| crystal | symmetry | system | functional | remark | result |
|---|---|---|---|---|---|
| MoNi₂Al | P6₃/mmc | - | DFT-PBEsol | - | elastic constant C33 405.1 GPa; elastic constant C44 81.80 GPa; Poisson's ratio (Hill average) 0.310; longitudinal speed of sound in a polycrystal 6.542 km/s; transverse speed of sound in a polycrystal 3.434 km/s; elastic Debye temperature 489.9 K |
| MgCd2S3 | P3m1 | -3% biaxial strain in the (0001) plane | DFT-PBEsol | without LO-TO splitting | highest zone-center phonon frequency 386 cm-1 |